Simulation summary

Task: estimate the r2SCAN result for a (2-1-11)-oriented surface of Zr6O (space group P-31m, No. 162) (terminated by 3 Zr over O).
Answer: work function 3.66 eV

Q: What does r2SCAN give for a (211)-oriented surface of Ti2Pd2InBi (space group I-42d, No. 122) (terminated by half a plane of TiIn over Pd, TiBi and Pd)?
A: The work function is 3.95 eV.

Q: What does r2SCAN give for a (0001)-oriented surface of Ta4AlGeC2 (space group P-6m2, No. 187) (terminated by Ge over Ta)?
A: The work function is 5.55 eV.

Q: What does r2SCAN give for a (111)-oriented surface of NaAg2 (space group Fd-3m, No. 227) (terminated by Na over 3 Ag)?
A: The work function is 2.43 eV.

Q: What does r2SCAN give for a (010)-oriented surface of RuIrO4 (space group Cmmm, No. 65) (terminated by O over RuIrO2)?
A: The work function is 5.98 eV.

Q: What does r2SCAN give for the (10-10) surface of RbAu5 (space group P6/mmm) (ending in RbAu over Au)?
A: The work function is 3.00 eV.

Q: What does r2SCAN give for the (10-10) surface of YPd2Al (space group P63/mmc) (ending in half a plane of Al over YPd2)?
A: The work function is 3.76 eV.

Q: What does r2SCAN give for a (101)-oriented surface of YbPd2Si2 (space group I4/mmm, No. 139) (terminated by Yb over Pd)?
A: The work function is 2.49 eV.

Task: estimate the r2SCAN result for a (001)-oriented surface of YRh3O6 (space group Cmmm, No. 65) (terminated by YRhO4 over Rh2O2).
Answer: work function 3.67 eV

Task: estimate the r2SCAN result for a (0001)-oriented surface of ZrFe6P4 (space group P-6m2, No. 187) (terminated by Fe3P3 over ZrFe3P).
Answer: work function 4.85 eV

Q: What does r2SCAN give for a (110)-oriented surface of Sr8Rh5 (space group Pm-3m, No. 221) (terminated by Sr4Rh2 over Sr4Rh3)?
A: The work function is 2.79 eV.

Task: estimate the r2SCAN result for a (10-10)-oriented surface of BaAgZn (space group P-6m2, No. 187) (terminated by half a plane of Zn over Ba).
Answer: work function 2.94 eV

Task: estimate the r2SCAN result for a (001)-oriented surface of Sc3ZrO (space group Cm, No. 8) (terminated by Zr over Sc).
Answer: work function 3.59 eV

Task: estimate the r2SCAN+rVV10 result for a (10-14)-oriented surface of LuNb6Cl18 (space group R-3, No. 148) (terminated by Cl over Cl, Cl, Cl, Nb and Cl).
Answer: work function 5.70 eV

Task: estimate the r2SCAN result for the (100) surface of Pd2HfIn (space group Fm-3m) (ending in HfIn over 2 Pd).
Answer: work function 4.03 eV

Task: estimate the r2SCAN result for a (210)-oriented surface of Hf3ZrBN3 (space group Pm-3m, No. 221) (terminated by Hf2BN over HfZrN2).
Answer: work function 3.27 eV

Task: estimate the r2SCAN result for a (100)-oriented surface of TaMo5 (space group C2/m, No. 12) (terminated by 2 Mo over TaMo).
Answer: work function 3.93 eV

Q: What does r2SCAN give for a (10-11)-oriented surface of SrPd3Al2 (space group P6/mmm, No. 191) (terminated by half a plane of Al over SrPd2)?
A: The work function is 3.54 eV.

Q: What does r2SCAN give for a (100)-oriented surface of half-Heusler MgPtSb (space group F-43m, No. 216) (terminated by Pt over MgSb)?
A: The work function is 4.60 eV.

Task: estimate the r2SCAN result for a (100)-oriented surface of vasilite (Pd16S7) (terminated by 2 Pd over 2 Pd and 2 S).
Answer: work function 4.63 eV

Task: estimate the r2SCAN result for the (110) surface of GdB12 (space group Fm-3m) (ending in 5 B over 5 B).
Answer: work function 5.38 eV

Task: estimate the r2SCAN result for a (021)-oriented surface of B33 HfNi (space group Cmcm, No. 63) (terminated by half a plane of Ni over Ni).
Answer: work function 4.32 eV

Q: What does r2SCAN give for a (001)-oriented surface of ScCo2RuC (space group P4/mmm, No. 123) (terminated by Co2C over ScRu)?
A: The work function is 4.84 eV.

Q: What does r2SCAN give for a (100)-oriented surface of EuCu4Al8 (space group I4/mmm, No. 139) (terminated by EuAl4 over Al)?
A: The work function is 3.90 eV.

Task: estimate the r2SCAN result for a (010)-oriented surface of La4Pt2Bi (space group Cmcm, No. 63) (terminated by 2 La over La).
Answer: work function 2.43 eV

Task: estimate the r2SCAN result for a (0001)-oriented surface of Gd6BiO12 (space group R-3, No. 148) (terminated by 3 O over 3 O and 3 Gd).
Answer: work function 5.98 eV

Task: estimate the r2SCAN result for the (011) surface of CuMnO3F (space group Imma) (ending in 2 O over Mn).
Answer: work function 7.28 eV

Q: What does r2SCAN give for the (101) surface of Ca2Pt2Ag (space group Immm) (ending in Ag over Ca)?
A: The work function is 3.57 eV.

Q: What does r2SCAN give for a (110)-oriented surface of BaPt4Si4 (space group I4/m, No. 87) (terminated by half a plane of Ba over Pt)?
A: The work function is 2.45 eV.

Q: What does r2SCAN give for the (110) surface of FeCoGa (space group I4mm) (ending in FeCoGa over FeCoGa)?
A: The work function is 4.74 eV.

Task: estimate the r2SCAN result for a (110)-oriented surface of ZnNi2O4 (space group I4_1/a, No. 88) (terminated by half a plane of Zn over O).
Answer: work function 5.29 eV

Q: What does r2SCAN give for the (100) surface of MoCoB (space group Pnma) (ending in Co over B)?
A: The work function is 4.45 eV.